Simulation summary

harmonic transition-state theory on rev-vdW-DF2 predicts that the step CH<sub>3</sub>OH* → CH<sub>2</sub>OH* + H* on DMPD-precovered Ru(10-15) (1.2 DMPD/nm²) (1.69 nm² cell, dmpd: 2,4-dimethylpentadienyl) (remark: this method missed its lab check on clean surfaces' barriers) has a decadic logarithm of the forward rate coefficient in s⁻¹ at 200 °C of 7.8, a decadic logarithm of the forward rate coefficient in s⁻¹ at 300 °C of 8.5, a decadic logarithm of the forward rate coefficient in s⁻¹ at 400 °C of 9.0 and a log10 of the site-normalized backward rate constant in s⁻¹ at unit coverages, 300 °C of 5.2.
harmonic transition-state theory on RPBE//rev-vdW-DF2 predicts that the reaction IrO(MeCp)* → Ir(MeCp)* + O* on Ir(100) (remark: an adsorbate's ring lies on the surface, and has nearly left its metal) has a decadic logarithm of the forward rate coefficient in s⁻¹ at 200 °C of 3.7, a decadic logarithm of the forward rate coefficient in s⁻¹ at 300 °C of 5.2 and a decadic logarithm of the forward rate coefficient in s⁻¹ at 400 °C of 6.3.